{"formula": "HfSSe", "sg": "Cm", "case": "two-dimensional crystal, 2 layers", "xc": "rVV10", "valence band maximum below the vacuum level [eV]": 5.9}
{"formula": "Y2Te3 (yttrium sesquitelluride)", "sg": "Fddd", "case": "(001) slab, 12.9 Å film", "xc": "vdW-DF3-opt2", "valence band maximum below the vacuum level [eV]": 5.2}
{"formula": "ordered Hg0.4Zn0.6S0.8Se0.2(100)", "sg": "I-4m2", "case": "3.9 Å film", "xc": "HISS+SOC", "valence band maximum below the vacuum level [eV]": 6.6}
{"formula": "CdHg2Te3(100)", "sg": "I-4m2", "case": "9.2 Å film", "xc": "r2SCAN meta-GGA", "valence band maximum below the vacuum level [eV]": 5.3}
{"formula": "InBiS", "sg": "C2/m", "case": "two-dimensional crystal, 3 layers", "xc": "HSE06+D3", "valence band maximum below the vacuum level [eV]": 5.1}
{"formula": "AgCuO2", "sg": "P21/c", "case": "(010) surface, 6.5 Å film", "xc": "DFT (PBEsol)", "valence band maximum below the vacuum level [eV]": 5.4}
{"formula": "RbLiHgF6(11-20)", "sg": "P312", "case": "8.1 Å film", "xc": "r2SCAN meta-GGA", "remark": "doubtful: the smearing may have much effect on the result", "valence band maximum below the vacuum level [eV]": 8.0}
{"formula": "MgTlO6I", "sg": "P312", "case": "(11-20) surface, 7.8 Å film", "xc": "r2SCAN meta-GGA", "valence band maximum below the vacuum level [eV]": 7.6}
{"formula": "ordered In0.8Ga0.2As0.4Sb0.6(100)", "sg": "I-4m2", "case": "8.9 Å film", "xc": "DFT (PBEsol)", "valence band maximum below the vacuum level [eV]": 4.5}
{"formula": "ordered MgSn0.5Si0.5P2(100)", "sg": "I-4", "case": "14.5 Å film", "xc": "N12-SX", "valence band maximum below the vacuum level [eV]": 5.2}
{"formula": "ZnRe2O8 (zinc perrhenate)", "sg": "P-3m1", "case": "two-dimensional crystal, 2 layers", "xc": "HSE06+D3(BJ)", "valence band maximum below the vacuum level [eV]": 10.0}
{"formula": "K2SnBr4(100)", "sg": "C2/m", "case": "12.4 Å film", "xc": "HSEsol", "valence band maximum below the vacuum level [eV]": 6.8}
{"formula": "SnAt2", "sg": "P6_3mc", "case": "two-dimensional crystal, 3 layers", "xc": "DFT-LDA", "valence band maximum below the vacuum level [eV]": 5.7}
{"formula": "Bi2O2Se (bismuth oxyselenide)", "sg": "C2/c", "case": "(100) slab, 8.3 Å film", "xc": "HISS+SOC", "valence band maximum below the vacuum level [eV]": 5.3, "experiment": "Bi2O2Se (I4/mmm): ionisation energy = 5.1 eV (n-type, valence band level)"}
{"formula": "Mg2BN2Br(010)", "sg": "C2/c", "case": "9.9 Å film", "xc": "HSE12s", "valence band maximum below the vacuum level [eV]": 6.1}
{"formula": "CsTlCu2Cl4(010)", "sg": "I222", "case": "4.0 Å film", "xc": "r2SCAN meta-GGA", "valence band maximum below the vacuum level [eV]": 5.5}
{"formula": "CoGeO3 (cobalt metagermanate)", "sg": "C2/c", "case": "(001) slab, 4.9 Å film", "xc": "r2SCAN meta-GGA", "valence band maximum below the vacuum level [eV]": 5.8}
{"formula": "NiGeO3", "sg": "R-3", "case": "(0001) surface, 4.5 Å film", "xc": "r2SCAN+rVV10", "valence band maximum below the vacuum level [eV]": 5.7}
{"formula": "Y5SbBi4(100)", "sg": "I4/m", "case": "9.8 Å film", "xc": "HSE06 hybrid DFT", "remark": "doubtful: this k-mesh is coarse for a metal", "valence band maximum below the vacuum level [eV]": 4.2}
{"formula": "Hf2Pt3S7Se3", "sg": "Cm", "case": "two-dimensional crystal, 1 layer", "xc": "rVV10", "remark": "doubtful", "valence band maximum below the vacuum level [eV]": 5.6}
{"formula": "GaAlNSb(010)", "sg": "Cc", "case": "7.5 Å film", "xc": "HISS+SOC", "valence band maximum below the vacuum level [eV]": 4.9}
{"formula": "Bi2S2Te", "sg": "R-3m", "case": "two-dimensional crystal, 3 layers", "xc": "HISS+SOC", "valence band maximum below the vacuum level [eV]": 6.5}
{"formula": "RhBr3 (rhodium tribromide)", "sg": "C2/m", "case": "two-dimensional crystal, 1 layer", "xc": "HSE06+D3", "valence band maximum below the vacuum level [eV]": 7.2}
{"formula": "ordered Ga0.4Al0.6P0.6Sb0.4(100)", "sg": "Imm2", "case": "8.1 Å film", "xc": "r2SCAN meta-GGA", "valence band maximum below the vacuum level [eV]": 5.5}